Calculated properties

| formula | symmetry | system | functional | remark | result |
|---|---|---|---|---|---|
| (101̄0) surface of AlN with one OH bonded to each surface Al and one H bonded to each surface N | - | recoil ejection of H from the surface, outward normal impulse on an outermost hydrogen atom bound to 1 surface oxygen atom, 0.93 nm² simulation cell at 0 K | r2SCAN+rVV10 on r2SCAN geometries | not checked against measurements | vertical dissociation energy for removing a neutral hydrogen atom at fixed geometry 5.54 eV |
| (0001) face of low quartz (α-SiO₂), terminated by geminal silanols at 9.7 per nm² | - | N atom (in C6H20AlN3; bonded to H, 2 C and Al; donating an H bond to O; N-C 1.48 Å, N-Al 1.99 Å) of reacted Al(NMe2)3 (turned into C6H20AlN3 (with H2 from the slab, on O)), at a coverage of 0.70/nm² | r2SCAN+rVV10 | other products may be lower | internuclear distance of the nitrogen-hydrogen bond 1.05 angstrom; H···O distance of the donated hydrogen bond 1.73 angstrom; z − z(top heavy atom of the adsorbate-free surface) 2.3 angstrom |
| gas-phase reaction Pd(OAc)2 → Pd(OAc) + OAc | - | - | a collision-limit estimate on CCSD(T)//PBE0-D3(BJ) | not checked against measurements; the program warned about an electronic state | log10 of an upper bound on the high-pressure rate constant in s⁻¹ at 200 °C -18.9; log10 of an upper bound on the high-pressure rate constant in s⁻¹ at 300 °C -12.0; log10 of an upper bound on the high-pressure rate constant in s⁻¹ at 400 °C -7.1 |
| F⁻-mediated splitting of Si(OSiH₃)(OH)₂-OSiH₃ (SiO₂ model cluster) at its Si–O bond under aqueous conditions | - | explicit solvation by 4 further H2O, 1 mol dm⁻³ etchant, by an associative mechanism | B3LYP-D4/C-PCM | this method missed its lab check | Gibbs free energy increase at 25 °C between the two points that define the ωB97M-V barrier 70.3 kJ mol⁻¹ |
| theta-aluminum oxide | - | complex formed by a Si-on-Al substitution and a Si-on-Al substitution, charge-state-specific ground-state geometry | DD-r2SCAN | not checked against measurements | V_rel (q = -2, EF = VBM) 15.1 Å3; trace of the relaxation volume tensor for q = -2, EF at the CBM 0.6 Å3; gradient of formation energy against tensile biaxial strain, (001) plane, charge -2, p-type limit (EF at VBM) -177 meV/%; ∂E_form/∂ε for [100] uniaxial loading with free lateral relaxation, tensile strain positive, charge -2, Fermi energy at the VBM -66 meV/% |
| a single Ag adatom on monolayer WSe2 under 1.5% of biaxial tension | - | - | transition-state theory on PBEsol with r2SCAN+rVV10's prefactor | the same calculation in r2SCAN+rVV10 missed its lab check on barriers | single-path hopping rate in the most favorable direction at 25 °C 4e+10 s⁻¹ |
| initially clean Cu(100) surface with Cl at a coverage of 7.9 × 10¹⁴ cm⁻² | - | recoil ejection of Cl from the surface, primary knock-on atom Cl in the topmost position, 4 Cl–Cu bonds to the slab, directed along the normal toward vacuum, 1.01 nm² cell, 0 K | r2SCAN | this method missed its lab check on differences between elements' cohesive energies | vertical dissociation energy for removing a neutral chlorine atom at fixed geometry 3.24 eV |
| (1̄01) twin-boundary diffusion of the O vacancy in monoclinic HfO₂ | - | Q = 0 | r2SCAN | this method missed its lab check; not relaxed in its magnetic state | energy of the defect at the boundary minus that of the same defect in bulk HfO₂ -0.17 eV |
| beta-gallium(III) oxide | C2/m | As interstitial defect, direction-averaged, q = +5, n_def = 1e20 cm⁻³, carrier-phonon scattering not included | r2SCAN + T-matrix and Boltzmann transport | this method missed its lab check on dopants that give free carriers; the defect's scattering is probably a little low | phonon thermal conductivity kph at room temperature for a Casimir length of 20 nm 4.01 W/(m K); phonon thermal conductivity kph at room temperature for a Casimir length of 100 nm 5.85 W/(m K); phonon thermal conductivity kph at room temperature for a Casimir length of 1000 nm 8.97 W/(m K) |
| amorphous In-Ga-Zn-O (In:Ga:Zn = 3:2:1) | - | In atom (bonded to 5 O; to 6 O without the defect; 2.50 Å from the defect) at an O vacancy (charge +2; the missing O was bonded to 4 In; nearest metals In at 2.2 Å, In at 2.4 Å, In at 2.5 Å, In at 2.5 Å and In at 3.0 Å) | r2SCAN | such values missed their lab check, which had only other elements; a learned potential made the glass | ¹¹⁵In nuclear quadrupole coupling constant (C_Q) -294 MHz; EFG asymmetry parameter η 0.07 |
| interstitial H in amorphous In-Si-Zn-O with an In:Si:Zn atomic ratio of 3:1:2 | - | average over sites, Fermi energy at the conduction band bottom, with respect to ½H₂ | DD-PBE0 | a learned potential made the glass; not checked against measurements | formation energy at charge +1 -0.26 eV; formation energy in charge state -1 (hydride configurations only for charge -1) 0.50 eV |
| amorphous In-Ga-Zn-O (In:Ga:Zn = 2:3:1) | - | In atom (bonded to 5 O; 3.64 Å from the defect) at an O vacancy holding one H (charge -1; as H on metal; the missing O was bonded to 2 In and 2 Ga; nearest metals Ga at 1.8 Å, In at 2.4 Å, Ga at 2.5 Å, In at 3.1 Å and In at 3.3 Å) | r2SCAN | such values missed their lab check, which had only other elements; a learned potential made the glass; it may ionize in a larger cell; metals trap two of the electrons, and in HSE06 such forms are almost never as stable as charge +1 | ¹¹⁵In nuclear quadrupole coupling constant (C_Q) 201 MHz; EFG asymmetry parameter η 0.60 |
| α-calcium fluoride | - | F-site vacancy, total magnetic moment 1 μB for q = 0 and 0 μB for q = -1 | DD-r2SCAN | such barriers missed their lab check, and real ones can be far lower | classical activation energy for electron capture at charge 0, from the CC diagram 0.04 eV; Marcus barrier for electron capture in charge state 0 0.03 eV |
| O-site Cl dopant in amorphous InGaZnO (In/Ga/Zn = 2/2/1) | - | average over sites | r2SCAN | a learned potential made the glass; not checked against measurements; a lower hop is often missed; one hop doesn't show how mobile it is; the sites that gave a value needn't be typical | smallest single-hop migration energy barrier for Cl at charge +1 1.12 eV |
| bare Si₀.₅Ge₀.₅(100) in the p(2×2) buckled-dimer reconstruction | - | C atom (bonded to 2 F and C, and to Si of the surface) of intact adsorbed hexafluorobutadiene, at a coverage of 0.82/nm² | r2SCAN ΔSCF on r2SCAN+rVV10 geometries | its lab check passed, but had no case like this; one random arrangement of the alloy | C 1s binding energy (referenced to the vacuum level of the adsorbate-free surface, calibrated to one measured line) 293.51 eV |
| zinc-blende gallium(III) arsenide | F4̄3m | complex formed by a Te-on-As substitution and a Ga-site vacancy, charge-state-specific ground-state geometry | HSE06 | the spin is unsure | acceptor ionization energy (0/-1) 0.27 eV; dε(0/-1)/dP, referenced to the VBM -14 meV/GPa; shift per unit pressure of the (0/-1) trap depth measured from the conduction band edge, EC − ET 131 meV/GPa |
| Si-N bond breaking in silicon nitride (modeled by the cluster Si(NHSiH₃)₂(NH₂)-NHSiH₃) by an aqueous etchant of HF plus HCl | - | 1 M pre-complexed etchant, +3 explicit H2O, associative route | PBE0-D3(BJ)/SMD//B3LYP-D4 | this method missed its lab check | free energy of the pre-reaction complex with respect to the isolated reactants at 25 °C -36.5 kJ mol⁻¹; G(TS1) − G(separated reactants) for Si–F bond formation with H transfer at 25 °C -5.2 kJ mol⁻¹; relative Gibbs energy of intermediate 1 (adduct, 25 °C, separated reactants = 0) -46.2 kJ mol⁻¹; relative Gibbs energy of TS2 (hydrogen transfer, 25 °C, separated reactants as zero) -43.6 kJ mol⁻¹; ΔG of the second intermediate vs. separated reactants (adduct, 25 °C) -73.6 kJ mol⁻¹; G(INT3, adduct) − G(separated reactants) at 25 °C -72.0 kJ mol⁻¹ |
| diamond (carbon) | - | substitutional Co impurity, q = -2, 3 unpaired spins | r2SCAN | - | d(Co–C) for the 4 closest C atoms 1.77 angstrom; longitudinal force constant ΦL(Co–C) for the 4 C atoms nearest to Co 23.8 eV/Å² |
| GaF₃(011̄2) with one added GaF₃ unit | - | ligand transfer F* + SiCl2(CH3)2 → Cl* + SiFCl(CH3)2, which hands Cl to the added Ga atom (originally bonded to 6 F), 2.01 nm^2 surface supercell | RPBE//r2SCAN+rVV10 | not checked against measurements; includes a rearrangement after desorption; the product has a lower form | energy change on desorption of the gaseous product -1.20 eV |
| H at an interstitial site in low-density amorphous InGaZnO₄, ρ = 5.24 g cm⁻³ | - | 168-atom supercell, sample 5 | HISS + transition-state theory with r2SCAN prefactors | a learned potential made the glass; the activation energy is too high, to judge by measurements | diffusion activation energy of the defect (charge state +1, 100–400 °C) 1.19 eV; log10 of the diffusion pre-exponential factor D0 in cm²/s, charge state +1, 100 to 400 °C -1.2 |
| amorphous Ga-Zn oxide (Ga:Zn = 5:1) | - | Ga atom (neighbours O at 1.84, 1.89 and 1.92 Å; H at 1.52 Å; nearest metal Zn at 2.87 Å; 1.52 Å from the defect) at an O vacancy holding two H (charge 0; as two H on metals; the missing O was bonded to 3 Ga; nearest metals Ga at 1.9 Å, Ga at 2.1 Å, Ga at 2.6 Å, Ga at 3.0 Å and Ga at 3.4 Å) | r2SCAN | not checked against measurements; a learned potential made the glass; with the core hole its sign may differ | Ga 1s binding energy shift without final-state effects, relative to the Ga average in the defect-free film -0.10 eV; Ga 1s BE shift (initial state only, same atom, defective minus pristine) -0.20 eV |
| gaseous Nb(SH)3 | - | name: tris(sulfanyl)niobium | binary-encounter-Bethe (BEB) theory on G0W0 levels//ωB97X-D3(BJ) | not checked against measurements | maximum total EI cross section 18.9 Å²; incident electron energy at maximum ionization cross section 60 eV |
| reaction N2H4* → 2 NH2* on Ru(0001) precovered with 1.9 (MeCp) per nm² | - | cell cross-section 1.59 nm^2 | rev-vdW-DF2 | this method missed its lab check on clean surfaces' barriers; any barrier to entering the layer is left out | apparent activation barrier, referenced to the gas-phase reactant -0.83 eV |
| amorphous HfOF2 | - | reaction Hf(NH3)* + 4 F* → Hf vacancy + HfF4(NH3)(g) at a top Hf atom (originally bonded to 6 F), 1.39 nm² cell | ωB97M-V//r2SCAN+rVV10 | not checked against measurements; a state may be metastable; one site of one small amorphous model | E_des of the etch product 3.36 eV |
| Ni(CH₂CHCH₂)₂* on NiSi₂(111) (Si-terminated) with 7.8 Cl per nm² pre-adsorbed | - | cell cross-section 1.15 nm^2 | RPBE//rev-vdW-DF2 | the same calculation in rev-vdW-DF2 missed its lab check on clean surfaces; it may split as it lands; it binds differently on the clean surface | ΔE_ads relative to the clean surface (positive = weaker adsorption) 1.60 eV |
| non-crystalline In-Ga oxide of metal composition In:Ga = 1:1 | - | O atom (bonded to 1 In and 2 Ga; 1.81 Å from the defect) at an O vacancy (charge 0; the missing O was bonded to 1 In and 2 Ga; nearest metals Ga at 1.4 Å, In at 1.9 Å, Ga at 2.2 Å, In at 3.6 Å and Ga at 3.7 Å) | r2SCAN | not checked against measurements; a learned potential made the glass; with the core hole its sign may differ | O 1s binding energy shift without final-state effects, relative to the O average in the defect-free film 0.08 eV; O 1s BE shift (initial state only, same atom, defective minus pristine) 0.49 eV |
| Pca2₁ ZrO₂ with 6.25% Tb on cation sites, compensated by vacancies on 1.56% of O sites | - | no applied stress, Zr₃₀Tb₂O₆₃ quasirandom supercell (one configuration), homogeneous reversal via polar-spacer layer interchange | HSE06 on r2SCAN+rVV10 geometries | 4f levels left out | calculated electronic band gap (at the transition state) 5.4 eV |
| OsAl | Pm3̄m | Pd diffusion by exchange with a vacancy, occupying the Al lattice site, associated with a missing Al atom | RPBE on r2SCAN geometries | not checked against measurements; a lower, disordered structure isn't counted; in the lowest pair an atom of Os has filled the Al vacancy and left its own site empty | impurity–vacancy binding energy (positive if attractive) 0.46 eV |
| amorphous In-Zn oxide (In:Zn = 5:1) | - | O atom (of a hydroxyl; neighbours In at 2.19 Å (which has 5 O), In at 2.22 Å (6 O), In at 2.44 Å (6 O); H at 0.984 Å; 0.98 Å from the defect) at interstitial H (charge -1; as a hydroxyl; nearest metals In at 2.5 Å, In at 2.6 Å, In at 2.6 Å, In at 2.8 Å and In at 2.9 Å) | LAK ΔSCF on r2SCAN geometries | a learned potential made the glass; it may ionize in a larger cell; metals trap two of the electrons, and in HSE06 such forms are almost never as stable as charge +1; without the cell's charged background, about 0.2 eV higher per unit of positive charge | ΔBE(O 1s) relative to the O mean in the defect-free film 1.23 eV |
| a 2-atom Mo cluster on W(110), with half a layer of O in threefold hollows (2×1) | - | lowest form found, including any reaction with the surface | r2SCAN+rVV10 | this method missed its lab check; it reacts with the surface, and a lower structure may well be missing | energy per atom above the bulk-metal reference 1.00 eV |
| adlayer of OH on the Al-terminated (101̄1) surface of Ni₂Al₃ | - | cell cross-section 1.21 nm^2 | rev-vdW-DF2 | not checked against measurements | mean formation energy per adsorbate at 0.8 per nm², against H₂O(g) and H₂(g) -1.84 eV; mean formation energy per adsorbate at 4.1 per nm², against H₂O(g) and H₂(g) -1.71 eV; mean formation energy per adsorbate at 5.8 per nm², against H₂O(g) and H₂(g) -1.68 eV; mean formation energy per adsorbate at 9.9 per nm², against H₂O(g) and H₂(g) -1.65 eV |
| wurtzite GaN | P63mc | Mn on Ga's site next to interstitial Li, charge 0, spin 5/2, about Cs symmetry, nucleus: Ga with 4 N at 1.90 to 1.96 Å, 3.09 Å from the atom with the most spin, mean of 2 alike | r2SCAN on HSE06 geometries | the isotropic part lacks core polarization; in a test radical the isotropic part was over 25% off the all-electron value | A_iso(⁶⁹Ga) 12.6 MHz; dipolar hyperfine coupling T(⁶⁹Ga) (A∥ = A_iso + 2T) 0.73 MHz |